r2SCAN+rVV10 run on Ta₂W₃Ge₂Si₈ (space group I4/mmm) finished: density = 10.11 g/cm³, energy above competing phases = 67 meV/atom, cohesive energy = 6.19 eV/atom, states at Fermi level = 0.17 per eV per atom